* gaseous ZrF2(OH)2⁺, doublet, cation of: difluorodihydroxozirconium: ωB97X-D3(BJ) ∠O–Zr–O 96 °